{"compound": "SnSiO4", "space_group": "Cc", "system": "+1.8% shear strain between [010] and [001]", "method": "PBEsol", "calculated band-gap energy [eV]": 2.99}
{"compound": "trigonal Sr2In2GaPb", "space_group": "No. 156", "method": "PBEsol", "calculated band-gap energy [eV]": 0.00}